Computed values

At the r2SCAN meta-GGA level, monoclinic CGe4Sn3 (space group Pm) shows an average distance between each Sn atom and its closest neighbour of 2.406 Å.

According to r2SCAN meta-GGA, Sn3SiCGe3 (space group Amm2) has an average distance between each Sn atom and its closest neighbour of 2.361 Å.

According to r2SCAN meta-GGA, triclinic C3Ge4Si3Sn2 (space group P1) has an average distance between each Sn atom and its closest neighbour of 2.267 Å.